* monoclinic In3SbSeTe5 [Cm, no. 8]: PET-OMat-S (machine-learned potential) formation energy -0.26 eV per atom
* CoCrCl6, isolated sheet, +4% uniaxial strain along a shortest lattice vector, other dimensions held: LDA ionization potential 6.38 eV